Simulation summary

Crystal, Symmetry, Functional, Remark, Result, lab value
ZrI2, R3m, MN12-SX, -, computed lowest direct bandgap 1.565 eV, "ZrI2 (α (β-MoTe2 type), P21/m): band gap = 0.1 eV (approximate, electrical)"
Pd6NiAg, P4/mmm, MACE-MPA-0 (machine-learned potential), without LO-TO splitting, ω_max(Γ) 198 cm⁻¹, -